According to r²SCAN, NaGeIO6 [P312, No. 149] has a mass per unit volume of 4.72 g/cm3, an E_compound − E_competing phases of 11 meV/atom and an atomization energy per atom of 3.71 eV atom⁻¹.